Computed values

Calculations on F migration along the hcp Ru (11-22)[1-100] symmetric tilt GB with DFT (r2SCAN) (remark: this method missed its lab check) yield a relative energy of substitutional F, referenced to the most stable F state there of 0.00 eV and an energy difference between interstitial F and the most stable state of F there of 1.08 eV.

With RPBE, we obtain for F diffusion along the Σ11 (332)[1-10] symmetric tilt grain boundary in bcc W (remark: the same calculation in r2SCAN missed its lab check) a relative energy of substitutional F, referenced to the most stable F state there of 0.65 eV and an energy difference between interstitial F and the most stable state of F there of 0.00 eV.